Computed values

compound & symmetry & method & result \\
\hline
double perovskite Cs2NaFeCl6 & - & r²SCAN+U+rVV10 & ⟨μ_spin(Fe)⟩ including induced moments 5 Bohr magnetons \\
Rb2MnCl5 & I4mm & r²SCAN+U+rVV10 & ⟨μ_spin(Mn)⟩ including induced moments 4 Bohr magnetons \\
CsRuH2Cl8 & C2/m & r²SCAN+rVV10 & ⟨μ_spin(Ru)⟩ including induced moments 3 Bohr magnetons \\
Ag5Co3F12 & P-62m & r2SCAN & ⟨μ_spin(Co)⟩ including induced moments 3.32 Bohr magnetons \\
Ti2Mn2Rh2GaAl & P-4m2 & r2SCAN & ⟨μ_spin(Mn)⟩ including induced moments 3.93 Bohr magnetons \\
Mn3InI8 & R-3m & r2SCAN & ⟨μ_spin(Mn)⟩ including induced moments 4.84 Bohr magnetons \\
Sr2PtInO6 & Fm-3m & r2SCAN & ⟨μ_spin(Pt)⟩ including induced moments 0.88 Bohr magnetons \\
EuMgH4 & Cmc21 & r²SCAN+U & ⟨μ_spin(Eu)⟩ including induced moments 7 Bohr magnetons \\
ZrV2F8 & C2/m & r²SCAN+U & ⟨μ_spin(V)⟩ including induced moments 3 Bohr magnetons \\
CaRh2As2 & I4/mmm & r2SCAN & ⟨μ_spin(Rh)⟩ including induced moments 0.33 Bohr magnetons \\
6H-perovskite LiBa3Os2O9 & - & r2SCAN & ⟨μ_spin(Os)⟩ including induced moments 1.49 Bohr magnetons \\
Mn(SeO3)2 & P21/c & r²SCAN+U & ⟨μ_spin(Mn)⟩ including induced moments 3 Bohr magnetons \\
FeIrSi & Pnma & r2SCAN & ⟨μ_spin(Fe)⟩ including induced moments 2.76 Bohr magnetons \\
Ag2RuF6 & P4/mnc & r2SCAN & ⟨μ_spin(Ru)⟩ including induced moments 2 Bohr magnetons \\
CoTiTeO6 & P-31c & r²SCAN+U & ⟨μ_spin(Co)⟩ including induced moments 3 Bohr magnetons \\
EuYb2SbBr3 & P4/mmm & r²SCAN+U & ⟨μ_spin(Eu)⟩ including induced moments 6.98 Bohr magnetons \\